r2SCAN+D3(BJ)-ATM predicts that As substituting for Te (site 7 of 8) in NbWMo2Te8 (Pm) (1 in 32) has an average DOS within approximately ±0.4 eV of the Fermi level of 0.329 states/eV per atom. HSE12+SOC predicts that Ta<sub>5</sub>MoIr<sub>6</sub> (Cm) (middle dopant–dopant configuration) has an average DOS within approximately ±0.4 eV of the Fermi level of 0.496 states/eV per atom. GGA-PBEsol gives a neutral carbon monovacancy (next to 6 Ti) in Ti<sub>7</sub>MoC<sub>4</sub> (R3m) (24 atoms/cell) an average DOS within approximately ±0.4 eV of the Fermi level of 0.795 states/eV per atom. r²SCAN predicts that a neutral tungsten monovacancy (site 2 of 3) in Nb<sub>11</sub>W<sub>5</sub> (Pm-3m) (32 atoms/cell) has an average DOS within approximately ±0.4 eV of the Fermi level of 1.019 states/eV per atom. GGA-PBEsol predicts that a neutral Mo-on-Ta antisite in TaNb2W4Mo (Pmmm) (32-atom cell) has an average DOS within approximately ±0.4 eV of the Fermi level of 0.501 states/eV per atom. r2SCAN+SOC predicts that a neutral Zn vacancy (next to 2 Ga and 1 Zn) in Ba3Zn4Ga2 (C2/m) (27-atom cell) has an average DOS within approximately ±0.4 eV of the Fermi level of 0.800 states/eV per atom. BEEF-vdW predicts that Hf<sub>3</sub>ZrNi<sub>2</sub>Ge<sub>2</sub>Si<sub>2</sub> (Cm) has an average DOS within approximately ±0.4 eV of the Fermi level of 0.502 states/eV per atom. r2SCAN+rVV10+SOC predicts that Hf<sub>4</sub>Pd<sub>4</sub>Te<sub>15</sub>Cl (P3m1) has an average DOS within approximately ±0.4 eV of the Fermi level of 0.371 states/eV per atom. HSEsol predicts that a neutral germanium monovacancy (10-fold site) in HfTi<sub>3</sub>Ge<sub>2</sub>Si<sub>6</sub> (C2) (36 atoms/cell) has an average DOS within approximately ±0.4 eV of the Fermi level of 0.329 states/eV per atom. HSE predicts that indium substituting for calcium in Ca<sub>6</sub>MoO<sub>8</sub> (I4/mmm) (substituted fraction x = 1/12) has an average DOS within approximately ±0.4 eV of the Fermi level of 0.118 states/eV per atom, an electron spin polarization in an energy window around E<sub>F</sub> of 96.31 %, a net spin magnetic moment per cell of 5 μ_B and a largest local spin magnetic moment μ<sub>spin</sub> of 1.649 μ_B. optB88-vdW gives silver substituting for nickel (site 4 of 5) in PtNi<sub>7</sub>Ge<sub>8</sub> (Cm) (substituted fraction x = 1/14) an average DOS within approximately ±0.4 eV of the Fermi level of 0.345 states/eV per atom. HSE gives a neutral tin monovacancy (next to 1 As and 5 Sb) in Sn<sub>3</sub>Sb<sub>2</sub>As (I4/mmm) (30 atoms/cell) an average DOS within approximately ±0.4 eV of the Fermi level of 0.404 states/eV per atom.